Calculated properties

When BaNi2Cl6 (space group Pnma, No. 62) is calculated with r2SCAN+U, the calculated smallest direct gap is 3.15 eV.
We ran r2SCAN on LaInGa2O6 (space group Ibca) and found that its calculated smallest direct gap is 3.01 eV.
We ran HSE06 on SrMn2As2 (space group Pnma, No. 62) and found that its calculated smallest direct gap is 1.83 eV.
We ran r2SCAN on Cu3GeO5 (space group P2/m) and found that its calculated smallest direct gap is 0.34 eV.
We ran HSE06 on terbium(III) hydride (space group C2/m, No. 12) (remark: 4f levels left out) and found that its calculated smallest direct gap is 1.91 eV.
When Ag3Cl2F (space group I4/mmm, No. 139) is calculated with HSE06, the calculated smallest direct gap is 3.75 eV and the calculated Eg (with SOC) is 2.07 eV.
We ran HSE06 on PbGeTe2 (space group Fd-3m) and found that its calculated smallest direct gap is 0.85 eV.
When Tm4Se3S3 (space group I2_13, No. 199) is calculated with HSE06 (remark: 4f levels left out), the calculated smallest direct gap is 2.87 eV.
When (NO2)Zr6(SO4)5F15 (space group P1, No. 1) (spin polarisation off) is calculated with r2SCAN, the calculated smallest direct gap is 2.02 eV.
We ran r2SCAN0 on sodium tetrachloroberyllate (space group Pnma, No. 62) and found that its calculated smallest direct gap is 8.15 eV, its ρ is 2.02 g/cm3 and its energy above the convex hull of competing phases is -21 meV atom⁻¹.
When Al2VO4 (space group C2, No. 5) is calculated with HSE06, the calculated smallest direct gap is 2.17 eV, the ρ is 4.20 g/cm3 and the energy above the convex hull of competing phases is 19 meV atom⁻¹.
When Ba4Mn2TaSbO11F (space group I4_1md, No. 109) is calculated with HSE06, the calculated smallest direct gap is 1.76 eV.